Computed values

| formula | symmetry | case | theory | remark | result |
|---|---|---|---|---|---|
| orthorhombic Pu4C2Cl5 | Immm, orthorhombic | - | DFT-r2SCAN | - | net magnetic moment μ 0.99 Bohr magnetons per atom |
| LaCu2Au | Cmcm | 197Au Mössbauer spectrum | DFT-r2SCAN | - | quadrupole splitting ΔEQ of Au 2.28 mm/s; main component Vzz of the EFG tensor at Au 21.5 ×10²¹ V/m²; gold electric field gradient (EFG) asymmetry parameter 0.01 |
| hexagonal MoNi5 | P-62m, hexagonal | - | DFT-r2SCAN | - | spin-wave stiffness 206 meV Å²; Aex 0.91 pJ/m |
| Ruddlesden–Popper Sr3Ti2O7 | - | Cl at the O position, Wyckoff 4e, fractional coordinates (0, 0, 0.31), defect formation energy minimized over allowed chemical potentials | r2SCAN with HSE06 band edges | further charges may be stable | E_f(q = 0, EF = E_VBM) 0.92 eV |
| monoclinic CaGe2NbO7 | C2, monoclinic | - | DFT-r2SCAN | - | one-dimensional r.m.s. amplitude of vibration of calcium atoms at 0 K 0.054 angstrom; one-dimensional r.m.s. amplitude of vibration of germanium atoms at 0 K 0.036 angstrom; one-dimensional r.m.s. amplitude of vibration of niobium atoms at 0 K 0.033 angstrom; one-dimensional r.m.s. amplitude of vibration of oxygen atoms at 0 K 0.060 angstrom |
| Ni2AuAl2 | P4/mbm | 197Au Mössbauer spectrum | DFT-r2SCAN | - | quadrupole splitting ΔEQ of Au 0.91 mm/s; main component Vzz of the EFG tensor at Au 8.55 ×10²¹ V/m²; gold electric field gradient (EFG) asymmetry parameter 0.00 |
| tetragonal Ca2Rh3IrSb4 | P-4m2, tetragonal | - | DFT-r2SCAN | - | main component Vzz of the EFG tensor at Ir -4.96 ×10²¹ V/m²; iridium electric field gradient (EFG) asymmetry parameter 0.00 |
| monoclinic Ba2CoSbO6 | C2/m, monoclinic | - | r2SCAN+U | - | main component Vzz of the EFG tensor at Sb 5.01 ×10²¹ V/m²; antimony electric field gradient (EFG) asymmetry parameter 0.21; magnitude of CQ(Sb) 65.7 MHz; highest-frequency Sb NQR line 19.6 MHz |
| Rb3SrHg2Cl9 | P-3m1 | - | r2SCAN+rVV10 | - | main component Vzz of the EFG tensor at Hg 0.70 ×10²¹ V/m²; mercury electric field gradient (EFG) asymmetry parameter 0.00 |
| orthorhombic Hg2ZnS3 | Cmc21, orthorhombic | - | DFT-r2SCAN | - | one-dimensional r.m.s. amplitude of vibration of mercury atoms at 298 K 0.168 angstrom; one-dimensional r.m.s. amplitude of vibration of zinc atoms at 298 K 0.120 angstrom; one-dimensional r.m.s. amplitude of vibration of sulfur atoms at 298 K 0.118 angstrom |
| tetragonal LaBiSe | P4/nmm, tetragonal | - | r2SCAN+rVV10 | - | E_f -1.67 eV per atom |
| HfZr5C5 | C2/m | - | DFT-r2SCAN | - | lowest plasmon energy 16.94 eV; width of the hyperbolic region 0.00 eV |
| monoclinic MnCo3B4 | Pm, monoclinic | - | r2SCAN+SOC | - | orbital moment per Mn atom for M ∥ [1 0 0.23] 0.013 Bohr magnetons; orbital moment μL of Mn for b-axis magnetisation 0.011 Bohr magnetons |
| monoclinic AuO | P21/c, monoclinic | - | r2SCAN+rVV10 shifted to the HSE06 gap | - | α at 589 nm (direct transitions only) 24 per μm; ideal PCE at 0.5 μm absorber thickness (direct transitions only) 30.4 % |
| FeRh4CuIn2 | P4/mmm | - | r2SCAN+SOC | - | μ_orb of Fe (spins ∥ c) 0.067 Bohr magnetons; μ_orb of Rh (spins ∥ c) 0.023 Bohr magnetons; local orbital moment on Fe for spin quantisation along the a axis 0.058 Bohr magnetons; local orbital moment on Rh for spin quantisation along the a axis 0.026 Bohr magnetons |
| tetragonal LaIrGeO | P4/nmm, tetragonal | - | DFT-r2SCAN | - | main component Vzz of the EFG tensor at Ir 17.0 ×10²¹ V/m²; iridium electric field gradient (EFG) asymmetry parameter 0.00 |
| Rb2Hg2SnI4 | I4/mmm | - | r2SCAN+rVV10 | - | magnitude of CQ(Hg) 156 MHz; highest-frequency Hg NQR line 78.2 MHz |
| trigonal BaAg2S2 | P-3m1, trigonal | Gd at the Ag position, growth conditions most conducive to defect formation | r2SCAN with HSE06 band edges | further charges may be stable | E_f(q = +2, EF = E_VBM) 0.12 eV; E_f(q = +1, EF = E_VBM) 2.03 eV |
| orthorhombic Ba2AuBi3 | Pmm2, orthorhombic | - | r2SCAN+rVV10 | - | main component Vzz of the EFG tensor at Au 25.3 ×10²¹ V/m²; gold electric field gradient (EFG) asymmetry parameter 0.70; magnitude of CQ(Au) 335 MHz; highest-frequency Au NQR line 181 MHz |
| glassy O-Te (33.3 at.% Te, balance O) | - | C interstitial | DFT-HSE06 | this method missed its lab check; a learned potential made the glass | SD of vertical charge transition level from E_VBM across defect sites (q: +2 → +3) 0.18 eV |
| orthorhombic Ba3Pt | Cmmm, orthorhombic | - | r2SCAN+rVV10 | - | density of states at the Fermi level 0.73 per eV per atom; unrenormalized Sommerfeld coefficient γ0 6.88 mJ/(mol K²) |
| orthorhombic Rb3AgSi4 | Pmmn, orthorhombic | - | r2SCAN shifted to the HSE06 gap | - | α at 589 nm (direct transitions only) 10 per μm |
| glassy Ge0.05Te0.59Se0.36 | - | - | DFT-r2SCAN | - | dielectric constant κ (static) 19.043 |
| Ti5NbAl6 | Immm | - | DFT-r2SCAN | - | paramagnetic Curie–Weiss temperature -12 K |
| hexagonal Nb2Cr3Ir | P63/mmc, hexagonal | - | DFT-r2SCAN | - | main component Vzz of the EFG tensor at Ir -12.5 ×10²¹ V/m²; iridium electric field gradient (EFG) asymmetry parameter 0.30; magnitude of CQ(Ir) 247 MHz; highest-frequency Ir NQR line 125 MHz |
| tetragonal NiIrGa2 | P4/mmm, tetragonal | - | DFT-r2SCAN | - | main component Vzz of the EFG tensor at Ir 3.88 ×10²¹ V/m²; iridium electric field gradient (EFG) asymmetry parameter 0.00 |
| monoclinic RbFe2Cl8 | C2/m, monoclinic | - | DFT-r2SCAN | - | paramagnetic Curie–Weiss temperature 126 K |
| hexagonal BaTe (barium monotelluride) | P63/mmc, hexagonal | I at the Te position | r2SCAN+rVV10 with HSE06 band edges | - | (+/0) donor level above the valence band 1.87 eV; (+/0) donor level below the conduction band 0.14 eV |
| orthorhombic RbNa2BO3 | Pmmn, orthorhombic | Pr at the Na position | DD-RSH-CAM | further charges may be stable; 4f levels left out | (+/0) donor level below the conduction band 0.92 eV |
| tetragonal Ir5Zn2GeB2 | P4/mbm, tetragonal | - | DFT-r2SCAN | - | boron electric field gradient (EFG) asymmetry parameter 0.47 |
| triclinic Mn(CO3)(O2) | P1, triclinic | - | DFT-HSE06 | - | theoretical band gap 2.15 eV |
| orthorhombic KEuVO4 | Cmcm, orthorhombic | - | r2SCAN+U | - | Curie point 4.4 K; mean-field estimate of the ordering temperature 5.7 K; paramagnetic Curie–Weiss temperature 5.7 K; spin-wave bandwidth 0.66 meV; spin-wave stiffness 2.0 meV Å²; Aex 0.05 pJ/m |